Computed values

amorphous SiO2 with a surface OH density of 4.1 nm⁻², C atom (in C8H18MoN2; bonded to 3 H and C; one of 6 alike) of the adsorbed product of the step O-H* + O-Mo(NtBu)2(NMe2)* → (O)2Mo(NtBu)2* + HNMe2 (earlier: Mo(NtBu)2(NMe2)2 binds at O-H and loses NMe2 as HNMe2), adsorbed at a surface density of 0.69 × 10¹⁴ per cm² / PBEsol ΔSCF on r²SCAN+rVV10 geometries (remark: not checked against measurements; one small patch, and a learned potential made the glass; the surface is metastable, as it has a lower form; the product may have lower forms) / core-level C 1s binding-energy shift (relative to C bonded to 3 H and C in gaseous Mo(NtBu)2(NMe2)2) 0.06 eV
α-Ga2O3 (R-3c), C on O's site, charge +4, C relaxed off the site, like an interstitial beside a vacancy, no free-carrier scattering, 1e20 defects/cm³ / PBEsol (partly with r²SCAN force constants) + T-matrix and Boltzmann transport (remark: the same calculation in r2SCAN missed its lab check on dopants that give free carriers; the defect's scattering is probably a little low) / lattice thermal conductivity at 300 K (perpendicular to c) 8.80 W/(m K) / lattice thermal conductivity at 300 K (along c) 9.71 W/(m K)
Si(111), with one H on each top Si atom, etch step Cl(g) → Cl (on the site's own Si), with the surface's Si-Si (the named bond) parted (the first reaction of Cl• near the Si-Si back bond of (*Si)2SiCl2; once the site has reacted with 1 HCl), 1.15 nm² cell / RPBE//r²SCAN+rVV10 (remark: r2SCAN+rVV10 missed its lab check on barriers; a barrierless path may exist; a structure isn't fully relaxed; another bond may react more easily; its electronic state is in doubt; semilocal DFT tends to lower or remove radicals' barriers; the etchant has already bound at the start; the path was followed in a higher electronic state; the saddle may be that of another motion) / activation barrier (from the start of the path) 0.27 eV
amorphous mixed oxide of indium, gallium and zinc in the atomic proportions 1:1:4, Zn atom (bonded to 4 O; 3.63 Å from the defect) at an O vacancy (charge +2; the missing O was bonded to 1 In and 3 Zn; nearest metals Zn at 1.9 Å, Zn at 2.1 Å, In at 2.2 Å, Zn at 2.5 Å and Zn at 3.6 Å) / r2SCAN meta-GGA (remark: not checked against measurements; a learned potential made the glass; without the cell's charged background, about 0.2 eV higher per unit of positive charge; with the core hole its sign may differ) / initial-state Zn 1s binding-energy shift (relative to its element's mean in the defect-free film) 0.44 eV / initial-state Zn 1s binding-energy shift (relative to the same atom without the defect) 0.00 eV
3C-SiC (F-43m), Pt on C's site, charge +1, 1 unpaired electron, no free-carrier scattering, 1e20 defects/cm³ / PBEsol (partly with r²SCAN force constants) + T-matrix and Boltzmann transport (remark: the same calculation in r2SCAN missed its lab check on dopants that give free carriers; leaves out scattering by the defect's spin or reorientation; from a small supercell, whose images affect the defect strongly; rough, as it relaxed to another structure than r2SCAN's; that move may be an artifact of one k-point; rough, as its distortion may be an artifact of one k-point) / lattice thermal conductivity at 300 K (with only the defect's mass change) 153 W/(m K)
low-density amorphous InGaZnO4 (5.24 g/cm³), Ga atom (bonded to 4 O; 2.43 Å from the defect) at interstitial H (charge +1; as a hydroxyl; nearest metals Ga at 2.4 Å, Zn at 2.5 Å, In at 2.9 Å, Zn at 2.9 Å and Zn at 3.0 Å) / r2SCAN meta-GGA (remark: such values missed their lab check; a learned potential made the glass; includes a lasting rearrangement of the glass) / quadrupole coupling C_Q of ⁷¹Ga 19.7 MHz / field-gradient asymmetry η 0.75
Me3In on the clean (10-10) face of GaN, molecular adsorbate, areal density 1.01 nm⁻² / r²SCAN+rVV10 (remark: at best metastable, as a reacted form is lower in r2SCAN+rVV10) / deformation energy of the surface 0.20 eV / deformation energy of the adsorbate 0.40 eV / interaction energy of the deformed adsorbate and surface -2.42 eV / nonlocal dispersion term of the adsorption energy -0.50 eV
clean (111) surface of copper, reaction [C6H6N]* + Hf(OiPr)4 → OiPr* + [C6H6N]Hf(OiPr)3 (Hf(OiPr)4 = tetraisopropoxohafnium) at a full inhibitor layer of aniline (bound by aniline → C6H6N* + ½ H2; 5.4 per nm²), less one molecule per cell,, supercell area 1.48 nm², p_gas = 10 Pa / transition-state theory on r²SCAN+rVV10 (remark: not checked against measurements; a surface atom is drawn up, over an unknown barrier; an inhibitor lifts off the surface, over an unknown barrier; from a constrained structure, not a true saddle; with estimated vibrations) / log10 of the prefactor of the reaction from the adsorbed state in s⁻¹ (250 °C) 11.9 / log10 of the rate constant of the reaction from the adsorbed state in s⁻¹ (250 °C) -16.8